1. spinel MnCr2S4 (space group Fd-3m), (110) surface: r2SCAN surface energy 1.04 J/m2
2. rhombohedral Hf2Ta2C3 (space group R-3m), (10-17) surface plane: LDA surface energy 2.41 J/m2
3. monoclinic PbSc2Te4 (space group C2/m), (100) surface plane: r²SCAN+rVV10 surface energy 0.29 J/m2
4. cubic NaSr4B3N6 (space group Im-3m), (100) surface plane: r2SCAN surface energy 1.13 J/m2